Relaxed structures from a DFT study of C2H4 adsorbed on bare Ti(0001)

They can include metastable forms and reference structures, such as a clean host or a free molecule. Learned potentials proposed many of the starting structures, and made any amorphous part.

A slab (C2H4Ti64, net moment 5.2 μB), relaxed in r2SCAN+rVV10 with the first 32 atoms held:
70
Lattice="11.7103 0 0 -5.8552 10.1414 0 0 0 28" pbc="T T F"
Ti 0 1.69 5
Ti 2.928 1.69 5
Ti 5.855 1.69 5
Ti 8.783 1.69 5
Ti -1.464 4.226 5
Ti 1.464 4.226 5
Ti 4.391 4.226 5
Ti 7.319 4.226 5
Ti -2.928 6.761 5
Ti 0 6.761 5
Ti 2.928 6.761 5
Ti 5.855 6.761 5
Ti -4.391 9.296 5
Ti -1.464 9.296 5
Ti 1.464 9.296 5
Ti 4.391 9.296 5
Ti 1.464 0.845 7.313
Ti 4.391 0.845 7.313
Ti 7.319 0.845 7.313
Ti 10.246 0.845 7.313
Ti 0 3.381 7.313
Ti 2.928 3.381 7.313
Ti 5.855 3.381 7.313
Ti 8.783 3.381 7.313
Ti -1.464 5.916 7.313
Ti 1.464 5.916 7.313
Ti 4.391 5.916 7.313
Ti 7.319 5.916 7.313
Ti -2.928 8.451 7.313
Ti 0 8.451 7.313
Ti 2.928 8.451 7.313
Ti 5.855 8.451 7.313
Ti 1.484 4.233 9.696
Ti 5.867 6.655 9.706
Ti -0.049 6.8 9.732
Ti 3.018 6.824 9.718
Ti -4.358 9.31 9.729
Ti 0.012 1.692 9.811
Ti 2.885 1.71 9.805
Ti 5.879 1.665 9.764
Ti 8.86 1.664 9.815
Ti 4.305 4.169 9.825
Ti 7.292 4.187 9.776
Ti -1.445 4.25 9.764
Ti -2.991 6.73 9.767
Ti -1.462 9.272 9.754
Ti 1.451 9.255 9.771
Ti 4.384 9.376 9.769
Ti 1.493 6.026 11.82
Ti 5.846 8.345 11.812
Ti 4.356 0.842 11.932
Ti 8.791 3.411 11.946
Ti -2.924 8.418 11.936
Ti 7.377 0.846 11.955
Ti 5.789 3.352 11.973
Ti 0.039 3.482 12.049
Ti 4.373 5.905 11.953
Ti 7.298 5.868 11.984
Ti -1.473 5.984 11.95
Ti 0.002 8.502 11.994
Ti 2.95 8.507 11.958
Ti 1.388 0.73 12.113
Ti 2.746 3.355 12.136
Ti 10.424 0.897 12.179
H 1.399 4.545 12.928
H 5.875 9.785 12.976
C 0.061 1.869 13.517
C 1.369 2.4 13.473
H 1.876 2.731 14.393
H -0.403 1.609 14.479

A slab (C2H4Ti64, net moment 5.2 μB), relaxed in r2SCAN+rVV10 with the first 32 atoms held:
70
Lattice="11.7103 0 0 -5.8552 10.1414 0 0 0 28" pbc="T T F"
Ti 0 1.69 5
Ti 2.928 1.69 5
Ti 5.855 1.69 5
Ti 8.783 1.69 5
Ti -1.464 4.226 5
Ti 1.464 4.226 5
Ti 4.391 4.226 5
Ti 7.319 4.226 5
Ti -2.928 6.761 5
Ti 0 6.761 5
Ti 2.928 6.761 5
Ti 5.855 6.761 5
Ti -4.391 9.296 5
Ti -1.464 9.296 5
Ti 1.464 9.296 5
Ti 4.391 9.296 5
Ti 1.464 0.845 7.313
Ti 4.391 0.845 7.313
Ti 7.319 0.845 7.313
Ti 10.246 0.845 7.313
Ti 0 3.381 7.313
Ti 2.928 3.381 7.313
Ti 5.855 3.381 7.313
Ti 8.783 3.381 7.313
Ti -1.464 5.916 7.313
Ti 1.464 5.916 7.313
Ti 4.391 5.916 7.313
Ti 7.319 5.916 7.313
Ti -2.928 8.451 7.313
Ti 0 8.451 7.313
Ti 2.928 8.451 7.313
Ti 5.855 8.451 7.313
Ti 2.936 1.655 9.73
Ti 4.494 4.271 9.705
Ti 2.922 6.654 9.718
Ti 1.41 9.32 9.733
Ti 4.399 9.277 9.695
Ti 0.011 1.684 9.811
Ti 8.774 1.665 9.763
Ti 5.853 1.763 9.766
Ti -1.399 4.174 9.816
Ti 1.396 4.196 9.77
Ti 7.343 4.271 9.776
Ti -2.89 6.755 9.764
Ti 0.034 6.794 9.771
Ti 5.867 6.869 9.825
Ti -4.428 9.329 9.806
Ti -1.437 9.309 9.753
Ti 3.021 3.444 11.812
Ti 2.853 8.373 11.822
Ti 7.26 0.822 11.95
Ti 4.427 0.86 11.937
Ti 8.766 3.362 11.947
Ti -2.939 8.487 11.931
Ti 10.185 0.765 12.045
Ti 5.892 3.424 11.984
Ti -1.43 5.869 11.955
Ti 1.432 5.872 11.958
Ti 4.397 5.94 11.951
Ti 7.315 5.989 11.973
Ti -0.039 8.426 11.994
Ti 1.53 0.973 12.118
Ti 5.792 8.625 12.138
Ti 0.049 3.205 12.18
H 4.088 9.199 12.928
H 1.787 2.702 12.979
C 0.072 0.155 13.476
C -0.121 1.552 13.518
H 5.894 9.692 14.396
H -0.126 2.088 14.478

A slab (C2H4Ti64, net moment 5.3 μB), relaxed in r2SCAN+rVV10 with the first 32 atoms held:
70
Lattice="11.7103 0 0 -5.8552 10.1414 0 0 0 28" pbc="T T F"
Ti 0 1.69 5
Ti 2.928 1.69 5
Ti 5.855 1.69 5
Ti 8.783 1.69 5
Ti -1.464 4.226 5
Ti 1.464 4.226 5
Ti 4.391 4.226 5
Ti 7.319 4.226 5
Ti -2.928 6.761 5
Ti 0 6.761 5
Ti 2.928 6.761 5
Ti 5.855 6.761 5
Ti -4.391 9.296 5
Ti -1.464 9.296 5
Ti 1.464 9.296 5
Ti 4.391 9.296 5
Ti 1.464 0.845 7.313
Ti 4.391 0.845 7.313
Ti 7.319 0.845 7.313
Ti 10.246 0.845 7.313
Ti 0 3.381 7.313
Ti 2.928 3.381 7.313
Ti 5.855 3.381 7.313
Ti 8.783 3.381 7.313
Ti -1.464 5.916 7.313
Ti 1.464 5.916 7.313
Ti 4.391 5.916 7.313
Ti 7.319 5.916 7.313
Ti -2.928 8.451 7.313
Ti 0 8.451 7.313
Ti 2.928 8.451 7.313
Ti 5.855 8.451 7.313
Ti 5.875 1.615 9.726
Ti 7.372 4.224 9.737
Ti -0.101 6.81 9.664
Ti 3.03 6.833 9.713
Ti -4.399 9.24 9.734
Ti -0.049 1.73 9.761
Ti 8.779 1.677 9.761
Ti 2.998 1.77 9.818
Ti 1.52 4.115 9.772
Ti -1.332 4.249 9.815
Ti 4.301 4.254 9.764
Ti -2.945 6.728 9.769
Ti 5.829 6.66 9.815
Ti 1.477 9.245 9.772
Ti -1.528 9.324 9.756
Ti 4.406 9.338 9.761
Ti 1.415 6.022 11.748
Ti 5.842 3.359 11.849
Ti 1.48 0.818 11.867
Ti 8.883 3.373 11.935
Ti 5.814 8.383 11.937
Ti -0.027 8.479 11.911
Ti 4.425 0.838 11.976
Ti 7.355 0.838 11.963
Ti 10.272 0.859 11.973
Ti -1.451 5.947 11.983
Ti 7.332 5.877 11.986
Ti -2.945 8.415 11.958
Ti 2.964 8.47 11.971
Ti 0.188 3.421 12.113
Ti 4.271 5.811 12.101
Ti 2.906 3.409 12.366
H 1.487 2.272 13.044
H 4.587 4.098 13.033
C 1.372 4.643 13.426
C 2.603 5.352 13.39
H 3.087 5.695 14.317
H 0.891 4.419 14.389

A slab (C2H4Ti64, net moment 5.2 μB), relaxed in r2SCAN+rVV10 with the first 32 atoms held:
70
Lattice="11.7103 0 0 -5.8552 10.1414 0 0 0 28" pbc="T T F"
Ti 0 1.69 5
Ti 2.928 1.69 5
Ti 5.855 1.69 5
Ti 8.783 1.69 5
Ti -1.464 4.226 5
Ti 1.464 4.226 5
Ti 4.391 4.226 5
Ti 7.319 4.226 5
Ti -2.928 6.761 5
Ti 0 6.761 5
Ti 2.928 6.761 5
Ti 5.855 6.761 5
Ti -4.391 9.296 5
Ti -1.464 9.296 5
Ti 1.464 9.296 5
Ti 4.391 9.296 5
Ti 1.464 0.845 7.313
Ti 4.391 0.845 7.313
Ti 7.319 0.845 7.313
Ti 10.246 0.845 7.313
Ti 0 3.381 7.313
Ti 2.928 3.381 7.313
Ti 5.855 3.381 7.313
Ti 8.783 3.381 7.313
Ti -1.464 5.916 7.313
Ti 1.464 5.916 7.313
Ti 4.391 5.916 7.313
Ti 7.319 5.916 7.313
Ti -2.928 8.451 7.313
Ti 0 8.451 7.313
Ti 2.928 8.451 7.313
Ti 5.855 8.451 7.313
Ti 8.783 1.655 9.728
Ti 7.22 4.272 9.706
Ti -2.915 6.652 9.719
Ti -4.392 9.28 9.696
Ti -1.399 9.321 9.733
Ti -0.004 1.682 9.811
Ti 2.938 1.665 9.763
Ti 5.864 1.767 9.765
Ti -1.39 4.195 9.769
Ti 1.403 4.177 9.815
Ti 4.373 4.267 9.777
Ti -0.026 6.797 9.772
Ti 2.899 6.752 9.764
Ti 5.848 6.869 9.826
Ti 1.443 9.307 9.753
Ti 4.434 9.329 9.806
Ti 8.692 3.444 11.809
Ti -2.846 8.377 11.818
Ti 4.453 0.828 11.945
Ti 7.288 0.86 11.931
Ti 2.942 3.363 11.946
Ti 2.944 8.486 11.929
Ti 1.527 0.768 12.05
Ti 5.822 3.425 11.987
Ti -1.426 5.873 11.959
Ti 1.434 5.871 11.955
Ti 7.317 5.941 11.952
Ti 4.4 5.987 11.972
Ti 0.043 8.429 11.998
Ti 10.183 0.973 12.116
Ti 5.922 8.626 12.138
Ti -0.047 3.204 12.179
H -4.086 9.198 12.924
H 9.924 2.701 12.977
C -0.072 0.154 13.477
C 0.118 1.552 13.519
H 5.816 9.692 14.397
H 0.121 2.088 14.478

A slab (C2H4Ti64, net moment 2.8 μB), relaxed in r2SCAN+rVV10 with the first 32 atoms held:
70
Lattice="11.7103 0 0 -5.8552 10.1414 0 0 0 28" pbc="T T F"
Ti 0 1.69 5
Ti 2.928 1.69 5
Ti 5.855 1.69 5
Ti 8.783 1.69 5
Ti -1.464 4.226 5
Ti 1.464 4.226 5
Ti 4.391 4.226 5
Ti 7.319 4.226 5
Ti -2.928 6.761 5
Ti 0 6.761 5
Ti 2.928 6.761 5
Ti 5.855 6.761 5
Ti -4.391 9.296 5
Ti -1.464 9.296 5
Ti 1.464 9.296 5
Ti 4.391 9.296 5
Ti 1.464 0.845 7.313
Ti 4.391 0.845 7.313
Ti 7.319 0.845 7.313
Ti 10.246 0.845 7.313
Ti 0 3.381 7.313
Ti 2.928 3.381 7.313
Ti 5.855 3.381 7.313
Ti 8.783 3.381 7.313
Ti -1.464 5.916 7.313
Ti 1.464 5.916 7.313
Ti 4.391 5.916 7.313
Ti 7.319 5.916 7.313
Ti -2.928 8.451 7.313
Ti 0 8.451 7.313
Ti 2.928 8.451 7.313
Ti 5.855 8.451 7.313
Ti -0.048 1.717 9.738
Ti 2.981 1.715 9.737
Ti 1.465 4.218 9.735
Ti -4.388 9.222 9.745
Ti 1.468 9.268 9.743
Ti 5.819 1.65 9.813
Ti 8.819 1.652 9.812
Ti 7.322 4.171 9.784
Ti -1.48 4.255 9.773
Ti 4.413 4.258 9.771
Ti -2.895 6.759 9.752
Ti -0.025 6.759 9.774
Ti 2.96 6.76 9.774
Ti 5.829 6.761 9.753
Ti -1.491 9.351 9.785
Ti 4.426 9.351 9.786
Ti 1.464 0.821 11.831
Ti 0.017 3.406 11.924
Ti 2.915 3.406 11.921
Ti 1.466 5.932 11.939
Ti 7.32 5.928 11.909
Ti -0.012 8.475 11.941
Ti 2.944 8.476 11.944
Ti 7.317 0.826 11.962
Ti 5.826 3.346 11.983
Ti 8.811 3.347 11.985
Ti -1.471 5.91 12
Ti 4.402 5.911 12.001
Ti -2.898 8.432 11.979
Ti 5.829 8.435 11.984
Ti 4.279 0.822 12.097
Ti 10.352 0.827 12.091
C -5.152 9.976 13.67
C -3.602 9.981 13.666
H -3.248 8.994 14.034
H 6.209 8.99 14.043
H 0.269 0.562 14.367
H 2.688 0.563 14.366

A slab (C2H4Ti64, net moment 5.2 μB), relaxed in r2SCAN+rVV10 with the first 32 atoms held:
70
Lattice="11.7103 0 0 -5.8552 10.1414 0 0 0 28" pbc="T T F"
Ti 0 1.69 5
Ti 2.928 1.69 5
Ti 5.855 1.69 5
Ti 8.783 1.69 5
Ti -1.464 4.226 5
Ti 1.464 4.226 5
Ti 4.391 4.226 5
Ti 7.319 4.226 5
Ti -2.928 6.761 5
Ti 0 6.761 5
Ti 2.928 6.761 5
Ti 5.855 6.761 5
Ti -4.391 9.296 5
Ti -1.464 9.296 5
Ti 1.464 9.296 5
Ti 4.391 9.296 5
Ti 1.464 0.845 7.313
Ti 4.391 0.845 7.313
Ti 7.319 0.845 7.313
Ti 10.246 0.845 7.313
Ti 0 3.381 7.313
Ti 2.928 3.381 7.313
Ti 5.855 3.381 7.313
Ti 8.783 3.381 7.313
Ti -1.464 5.916 7.313
Ti 1.464 5.916 7.313
Ti 4.391 5.916 7.313
Ti 7.319 5.916 7.313
Ti -2.928 8.451 7.313
Ti 0 8.451 7.313
Ti 2.928 8.451 7.313
Ti 5.855 8.451 7.313
Ti -0.013 1.701 9.694
Ti 7.314 4.117 9.706
Ti -1.549 4.289 9.721
Ti 1.519 4.264 9.731
Ti 5.827 6.774 9.731
Ti 5.883 1.649 9.775
Ti 8.874 1.633 9.825
Ti 2.919 1.712 9.763
Ti 4.458 4.198 9.764
Ti 0.019 6.717 9.772
Ti 2.932 6.739 9.754
Ti -2.913 6.838 9.77
Ti -4.4 9.294 9.811
Ti -1.536 9.271 9.818
Ti 1.448 9.271 9.765
Ti 4.44 9.314 9.807
Ti -0.022 3.493 11.821
Ti 7.333 5.807 11.812
Ti 2.943 3.449 11.948
Ti 4.39 5.881 11.936
Ti 2.968 8.448 11.934
Ti 7.387 0.82 11.97
Ti 1.431 0.944 12.042
Ti 4.388 0.871 11.953
Ti 5.875 3.333 11.981
Ti 8.804 3.369 11.954
Ti -1.479 5.971 11.961
Ti 1.468 5.966 11.994
Ti -0.053 8.447 11.955
Ti 10.434 0.82 12.135
Ti 5.935 8.335 12.118
Ti -3.102 8.5 12.181
H 0.074 2.009 12.924
H 7.302 7.246 12.98
C -4.446 9.477 13.515
C -5.752 10.009 13.473
H 11.308 0.201 14.392
H -3.98 9.213 14.476

A slab (C2H4Ti64, net moment 10.8 μB), relaxed in rev-vdW-DF2 with the first 32 atoms held:
70
Lattice="11.6682 0 0 -5.8341 10.1049 0 0 0 27.8992" pbc="T T F"
Ti 0 1.684 4.982
Ti 2.917 1.684 4.982
Ti 5.834 1.684 4.982
Ti 8.751 1.684 4.982
Ti -1.459 4.211 4.982
Ti 1.459 4.211 4.982
Ti 4.375 4.211 4.982
Ti 7.293 4.211 4.982
Ti -2.917 6.737 4.982
Ti 0 6.737 4.982
Ti 2.917 6.737 4.982
Ti 5.834 6.737 4.982
Ti -4.375 9.262 4.982
Ti -1.459 9.262 4.982
Ti 1.459 9.262 4.982
Ti 4.375 9.262 4.982
Ti 1.459 0.842 7.287
Ti 4.375 0.842 7.287
Ti 7.293 0.842 7.287
Ti 10.209 0.842 7.287
Ti 0 3.369 7.287
Ti 2.918 3.369 7.287
Ti 5.834 3.369 7.287
Ti 8.751 3.369 7.287
Ti -1.459 5.895 7.287
Ti 1.459 5.895 7.287
Ti 4.375 5.895 7.287
Ti 7.293 5.895 7.287
Ti -2.917 8.421 7.287
Ti 0 8.421 7.287
Ti 2.918 8.421 7.287
Ti 5.834 8.421 7.287
Ti -0.108 1.739 9.64
Ti 2.994 1.738 9.637
Ti -2.867 6.707 9.638
Ti 5.776 1.621 9.728
Ti 8.755 1.627 9.693
Ti 7.275 4.134 9.681
Ti 1.447 4.168 9.671
Ti -1.478 4.262 9.67
Ti 4.379 4.272 9.663
Ti -0.056 6.727 9.691
Ti 2.926 6.724 9.684
Ti 5.758 6.741 9.657
Ti -4.388 9.143 9.685
Ti 1.455 9.241 9.66
Ti 4.436 9.344 9.707
Ti -1.53 9.357 9.698
Ti 1.453 0.823 11.675
Ti 7.287 5.91 11.749
Ti 7.29 0.83 11.837
Ti 5.784 3.331 11.834
Ti 8.788 3.325 11.821
Ti -0.01 3.394 11.825
Ti 2.941 3.389 11.814
Ti 1.451 5.904 11.803
Ti -0.027 8.441 11.792
Ti 2.959 8.425 11.802
Ti -1.463 5.883 11.919
Ti 4.375 5.896 11.906
Ti -2.855 8.338 11.857
Ti 5.8 8.374 11.904
Ti 4.239 0.837 12.007
Ti 10.274 0.862 11.956
C -5.059 9.932 13.525
C -3.513 9.942 13.489
H -3.152 8.934 13.84
H 6.252 8.946 13.923
H 2.765 0.546 14.213
H 0.359 0.582 14.216

A slab (C2H4Ti64, net moment 3.7 μB), relaxed in vdW-DF2 with the first 32 atoms held:
70
Lattice="11.8977 0 0 -5.9488 10.3037 0 0 0 28.448" pbc="T T F"
Ti 0 1.717 5.08
Ti 2.975 1.717 5.08
Ti 5.949 1.717 5.08
Ti 8.924 1.717 5.08
Ti -1.487 4.294 5.08
Ti 1.487 4.294 5.08
Ti 4.461 4.294 5.08
Ti 7.436 4.294 5.08
Ti -2.975 6.869 5.08
Ti 0 6.869 5.08
Ti 2.975 6.869 5.08
Ti 5.949 6.869 5.08
Ti -4.461 9.445 5.08
Ti -1.487 9.445 5.08
Ti 1.487 9.445 5.08
Ti 4.461 9.445 5.08
Ti 1.487 0.859 7.43
Ti 4.461 0.859 7.43
Ti 7.436 0.859 7.43
Ti 10.41 0.859 7.43
Ti 0 3.435 7.43
Ti 2.975 3.435 7.43
Ti 5.949 3.435 7.43
Ti 8.924 3.435 7.43
Ti -1.487 6.011 7.43
Ti 1.487 6.011 7.43
Ti 4.461 6.011 7.43
Ti 7.436 6.011 7.43
Ti -2.975 8.586 7.43
Ti 0 8.586 7.43
Ti 2.975 8.586 7.43
Ti 5.949 8.586 7.43
Ti 2.941 1.742 9.842
Ti 5.989 1.744 9.827
Ti -0.014 1.718 9.866
Ti 8.956 1.705 9.866
Ti -1.509 4.324 9.859
Ti 1.493 4.314 9.872
Ti 4.472 4.273 9.874
Ti 7.434 4.277 9.86
Ti 2.968 6.847 9.852
Ti -2.981 6.906 9.865
Ti 0.009 6.88 9.867
Ti 5.918 6.869 9.852
Ti -4.46 9.441 9.881
Ti -1.554 9.422 9.915
Ti 1.426 9.473 9.852
Ti 4.463 9.475 9.911
Ti 4.505 0.915 11.992
Ti -0.004 3.44 12.038
Ti 7.44 5.996 12.036
Ti 2.917 8.555 12.02
Ti 1.512 0.811 12.128
Ti 7.472 0.862 12.054
Ti 2.966 3.401 12.071
Ti 5.959 3.418 12.08
Ti 8.949 3.415 12.071
Ti -1.493 6.037 12.061
Ti 1.481 6.024 12.086
Ti 4.465 6.016 12.057
Ti -0.022 8.571 12.086
Ti 5.972 8.556 12.135
Ti 10.471 0.885 12.156
Ti -3.091 8.552 12.201
C 5.908 10.059 13.843
C -4.483 9.742 13.908
H 5.322 9.14 14.091
H 2.024 0.372 14.166
H 11.504 0.501 14.563
H -4.183 9.021 14.673

A slab (C2H4Ti64, net moment 6.2 μB), relaxed in RPBE with the first 32 atoms held:
70
Lattice="11.8731 0 0 -5.9366 10.2824 0 0 0 28.3892" pbc="T T F"
Ti 0 1.714 5.07
Ti 2.969 1.714 5.07
Ti 5.936 1.714 5.07
Ti 8.905 1.714 5.07
Ti -1.484 4.285 5.07
Ti 1.484 4.285 5.07
Ti 4.452 4.285 5.07
Ti 7.421 4.285 5.07
Ti -2.969 6.855 5.07
Ti 0 6.855 5.07
Ti 2.969 6.855 5.07
Ti 5.936 6.855 5.07
Ti -4.452 9.425 5.07
Ti -1.484 9.425 5.07
Ti 1.484 9.425 5.07
Ti 4.452 9.425 5.07
Ti 1.484 0.857 7.415
Ti 4.452 0.857 7.415
Ti 7.421 0.857 7.415
Ti 10.388 0.857 7.415
Ti 0 3.428 7.415
Ti 2.969 3.428 7.415
Ti 5.936 3.428 7.415
Ti 8.905 3.428 7.415
Ti -1.484 5.998 7.415
Ti 1.484 5.998 7.415
Ti 4.452 5.998 7.415
Ti 7.421 5.998 7.415
Ti -2.969 8.569 7.415
Ti 0 8.569 7.415
Ti 2.969 8.569 7.415
Ti 5.936 8.569 7.415
Ti 2.93 1.733 9.826
Ti 6.049 1.787 9.784
Ti 4.503 4.229 9.844
Ti 1.495 4.296 9.85
Ti 7.45 4.294 9.847
Ti 2.969 6.779 9.823
Ti 4.451 9.436 9.794
Ti 1.369 9.481 9.808
Ti 8.995 1.649 9.917
Ti 0.008 1.68 9.9
Ti -1.479 4.297 9.854
Ti 5.915 6.844 9.867
Ti -3.008 6.926 9.91
Ti 0.047 6.874 9.857
Ti -4.468 9.437 9.911
Ti -1.55 9.357 9.864
Ti 4.552 0.894 11.891
Ti 2.877 8.541 11.903
Ti 0.01 3.418 12.039
Ti 2.982 3.444 12.032
Ti 8.939 3.394 12.049
Ti -1.498 6.036 12.035
Ti 7.42 0.843 12.062
Ti 5.983 3.423 12.072
Ti 4.4 5.931 12.052
Ti 1.449 5.984 12.087
Ti 7.403 5.963 12.069
Ti -0.04 8.549 12.065
Ti 10.516 0.696 12.245
Ti 1.623 0.834 12.241
Ti 5.811 8.527 12.174
Ti -3.118 8.683 12.282
H 3.276 0.184 13.073
H 4.196 9.2 13.056
C -4.638 9.372 13.642
C -5.77 10.234 13.602
H 11.512 0.233 14.534
H -4.183 9.097 14.613

A slab (C2H4Ti64, net moment 9.7 μB), relaxed in rev-vdW-DF2 with the first 32 atoms held:
70
Lattice="11.6682 0 0 -5.8341 10.1049 0 0 0 27.8992" pbc="T T F"
Ti 0 1.684 4.982
Ti 2.917 1.684 4.982
Ti 5.834 1.684 4.982
Ti 8.751 1.684 4.982
Ti -1.459 4.211 4.982
Ti 1.459 4.211 4.982
Ti 4.375 4.211 4.982
Ti 7.293 4.211 4.982
Ti -2.917 6.737 4.982
Ti 0 6.737 4.982
Ti 2.917 6.737 4.982
Ti 5.834 6.737 4.982
Ti -4.375 9.262 4.982
Ti -1.459 9.262 4.982
Ti 1.459 9.262 4.982
Ti 4.375 9.262 4.982
Ti 1.459 0.842 7.287
Ti 4.375 0.842 7.287
Ti 7.293 0.842 7.287
Ti 10.209 0.842 7.287
Ti 0 3.369 7.287
Ti 2.918 3.369 7.287
Ti 5.834 3.369 7.287
Ti 8.751 3.369 7.287
Ti -1.459 5.895 7.287
Ti 1.459 5.895 7.287
Ti 4.375 5.895 7.287
Ti 7.293 5.895 7.287
Ti -2.917 8.421 7.287
Ti 0 8.421 7.287
Ti 2.918 8.421 7.287
Ti 5.834 8.421 7.287
Ti 5.857 1.57 9.643
Ti 7.329 4.233 9.642
Ti -2.968 6.696 9.648
Ti -0.151 6.803 9.589
Ti 3.025 6.825 9.624
Ti -4.394 9.18 9.609
Ti -1.573 9.303 9.641
Ti -0.087 1.733 9.683
Ti 8.741 1.68 9.684
Ti 1.504 4.085 9.704
Ti 4.268 4.239 9.691
Ti -1.333 4.27 9.743
Ti 5.816 6.62 9.734
Ti 1.483 9.194 9.708
Ti 4.373 9.311 9.672
Ti 3.004 1.764 9.767
Ti 1.395 6.021 11.62
Ti 1.446 0.801 11.715
Ti 5.823 3.326 11.712
Ti 8.812 3.364 11.8
Ti -2.939 8.384 11.823
Ti 5.817 8.376 11.797
Ti -0.055 8.488 11.792
Ti 4.468 0.815 11.876
Ti 7.351 0.823 11.869
Ti 10.227 0.836 11.873
Ti 7.342 5.852 11.883
Ti -1.489 5.961 11.897
Ti 2.966 8.413 11.89
Ti 0.174 3.419 12.013
Ti 4.259 5.799 11.998
Ti 2.912 3.388 12.289
H 1.473 2.245 12.924
H 4.602 4.082 12.931
C 1.357 4.648 13.312
C 2.588 5.358 13.27
H 3.08 5.737 14.192
H 0.854 4.434 14.277

A slab (C2H4Ti64, net moment 3 μB), relaxed in vdW-DF2 with the first 32 atoms held:
70
Lattice="11.8977 0 0 -5.9488 10.3037 0 0 0 28.448" pbc="T T F"
Ti 0 1.717 5.08
Ti 2.975 1.717 5.08
Ti 5.949 1.717 5.08
Ti 8.924 1.717 5.08
Ti -1.487 4.294 5.08
Ti 1.487 4.294 5.08
Ti 4.461 4.294 5.08
Ti 7.436 4.294 5.08
Ti -2.975 6.869 5.08
Ti 0 6.869 5.08
Ti 2.975 6.869 5.08
Ti 5.949 6.869 5.08
Ti -4.461 9.445 5.08
Ti -1.487 9.445 5.08
Ti 1.487 9.445 5.08
Ti 4.461 9.445 5.08
Ti 1.487 0.859 7.43
Ti 4.461 0.859 7.43
Ti 7.436 0.859 7.43
Ti 10.41 0.859 7.43
Ti 0 3.435 7.43
Ti 2.975 3.435 7.43
Ti 5.949 3.435 7.43
Ti 8.924 3.435 7.43
Ti -1.487 6.011 7.43
Ti 1.487 6.011 7.43
Ti 4.461 6.011 7.43
Ti 7.436 6.011 7.43
Ti -2.975 8.586 7.43
Ti 0 8.586 7.43
Ti 2.975 8.586 7.43
Ti 5.949 8.586 7.43
Ti 5.974 1.618 9.827
Ti 7.481 4.311 9.835
Ti -3.025 6.838 9.824
Ti -0.139 6.933 9.781
Ti 3.07 6.948 9.825
Ti -4.483 9.363 9.802
Ti -1.596 9.476 9.829
Ti 8.918 1.713 9.871
Ti -0.066 1.77 9.876
Ti 1.54 4.193 9.908
Ti -1.362 4.339 9.938
Ti 4.373 4.312 9.88
Ti 5.917 6.755 9.929
Ti 1.503 9.386 9.896
Ti 4.469 9.488 9.854
Ti 3.047 1.794 9.957
Ti 1.411 6.153 11.892
Ti 1.471 0.803 11.961
Ti 5.949 3.388 11.958
Ti 8.986 3.425 12.044
Ti 5.926 8.539 12.038
Ti -0.056 8.649 12.03
Ti 4.556 0.823 12.088
Ti 7.488 0.85 12.098
Ti 10.429 0.856 12.091
Ti 7.485 5.974 12.098
Ti -1.536 6.078 12.108
Ti -3.003 8.548 12.054
Ti 3.023 8.6 12.104
Ti 4.321 5.913 12.242
Ti 0.183 3.489 12.26
Ti 2.98 3.437 12.531
H 1.525 2.276 13.153
H 4.692 4.149 13.158
C 1.398 4.724 13.598
C 2.625 5.437 13.566
H 3.101 5.791 14.493
H 0.905 4.497 14.556

A slab (C2H4Ti64, net moment 6.5 μB), relaxed in RPBE with the first 32 atoms held:
70
Lattice="11.8731 0 0 -5.9366 10.2824 0 0 0 28.3892" pbc="T T F"
Ti 0 1.714 5.07
Ti 2.969 1.714 5.07
Ti 5.936 1.714 5.07
Ti 8.905 1.714 5.07
Ti -1.484 4.285 5.07
Ti 1.484 4.285 5.07
Ti 4.452 4.285 5.07
Ti 7.421 4.285 5.07
Ti -2.969 6.855 5.07
Ti 0 6.855 5.07
Ti 2.969 6.855 5.07
Ti 5.936 6.855 5.07
Ti -4.452 9.425 5.07
Ti -1.484 9.425 5.07
Ti 1.484 9.425 5.07
Ti 4.452 9.425 5.07
Ti 1.484 0.857 7.415
Ti 4.452 0.857 7.415
Ti 7.421 0.857 7.415
Ti 10.388 0.857 7.415
Ti 0 3.428 7.415
Ti 2.969 3.428 7.415
Ti 5.936 3.428 7.415
Ti 8.905 3.428 7.415
Ti -1.484 5.998 7.415
Ti 1.484 5.998 7.415
Ti 4.452 5.998 7.415
Ti 7.421 5.998 7.415
Ti -2.969 8.569 7.415
Ti 0 8.569 7.415
Ti 2.969 8.569 7.415
Ti 5.936 8.569 7.415
Ti 5.958 1.629 9.821
Ti 8.902 1.701 9.85
Ti 7.472 4.298 9.834
Ti -2.997 6.83 9.836
Ti -0.118 6.908 9.77
Ti 3.062 6.929 9.808
Ti -4.462 9.358 9.818
Ti -1.563 9.458 9.831
Ti -0.062 1.761 9.865
Ti 3.044 1.796 9.919
Ti 1.536 4.178 9.882
Ti -1.359 4.319 9.917
Ti 4.363 4.311 9.852
Ti 5.907 6.755 9.911
Ti 1.498 9.374 9.875
Ti 4.463 9.464 9.854
Ti 5.917 3.402 11.946
Ti 1.422 6.111 11.881
Ti 1.492 0.83 11.96
Ti 8.978 3.403 12.029
Ti 5.914 8.52 12.036
Ti -0.047 8.608 12.015
Ti 4.51 0.836 12.07
Ti 7.464 0.853 12.068
Ti 10.398 0.864 12.078
Ti 7.456 5.967 12.083
Ti -1.501 6.051 12.081
Ti -2.981 8.538 12.052
Ti 3 8.579 12.076
Ti 0.194 3.485 12.241
Ti 4.319 5.886 12.207
Ti 2.954 3.453 12.486
H 1.51 2.303 13.149
H 4.658 4.155 13.147
C 2.647 5.418 13.522
C 1.409 4.701 13.566
H 0.929 4.486 14.54
H 3.13 5.774 14.453
